- Ti<sub>4</sub>Zn<sub>2</sub>O (titanium zinc oxide) in C2/m, No. 12: DFT-r2SCAN formation energy per atom -0.97 eV atom⁻¹
- intermetallic La<sub>4</sub>Cu<sub>3</sub>Bi<sub>8</sub> in P-42m, No. 111: DFT-r2SCAN formation energy per atom -0.69 eV atom⁻¹
- La<sub>2</sub>MnO<sub>2</sub>Se<sub>2</sub> in Cmc2<sub>1</sub>, No. 36: DFT-r2SCAN formation energy per atom -2.70 eV atom⁻¹
- Hf4PdCu in Cmmm: DFT-r2SCAN formation energy per atom -0.33 eV atom⁻¹
- intermetallic Sc<sub>2</sub>TiPt<sub>3</sub> in Immm, No. 71: DFT-r2SCAN formation energy per atom -1.23 eV atom⁻¹
- Hf<sub>3</sub>BN<sub>2</sub> in Cmcm, No. 63: DFT-PBEsol formation energy per atom -1.52 eV atom⁻¹
- gallium vanadate (GaVO<sub>4</sub>) in I-4, No. 82: r2SCAN+rVV10 formation energy per atom -2.29 eV atom⁻¹
- Pr4N3Br in P63/mmc: DFT-r2SCAN formation energy per atom -1.56 eV atom⁻¹